PBE predicts that a Zn-on-Ga substitution (Zn(Ga)) (next to 4 As) in InGaPAs in P3m1, no. 156 (1 in 9) has a theoretical largest eigenvalue gap in the neighborhood of the Fermi level of 0.306 eV and a theoretical ε(lowest unoccupied) − ε(highest occupied) of 0.000 eV.

PBE predicts that neutral antisite Ta on the W sublattice (Ta(W)) in TaW2C3 in P-6m2, no. 187 (24-atom cell) has a density of states N(E) averaged over approximately EF ± 0.4 eV of 0.434 states/eV per atom.

r²SCAN predicts that a NiPt(11-20) slab in P-6m2, no. 187 (6.7 Å film) has a magnetization M of 0.65 Bohr magnetons per atom.

PET-MAD-S 1.6 (machine-learned potential) gives a Si3CGe2(100) slab in Imm2, no. 44 (7.3 Å film) a specific surface energy of 1.20 J m⁻².

r²SCAN gives an ordered InP0.5Sb0.5(11-20) slab in P3m1, no. 156 (8.9 Å film) a theoretical minimum direct band gap of 1.341 eV.

PET-OMat-S+D3(BJ) (machine-learned potential) gives a neutral Se-site vacancy (V(Se)) (site 1 of 6) in ordered In0.5Al0.5Se in Cm, no. 8 (36-atom cell, from the pure elements) a ΔEf of 2.59 eV.

LDA gives an Al2GaP2As(11-20) slab in P3m1, no. 156 (5.9 Å film) an EA of 5.14 eV.

PBEsol gives the (001) surface of bcc Fe in Im-3m (9.9 Å film) (remark: doubtful: it includes the strain energy of another functional's geometry) a specific surface energy of 3.00 J m⁻². Experiment gives Fe (Im-3m) a mean surface energy of 2.1 J/m² (generally measured just below the melting point).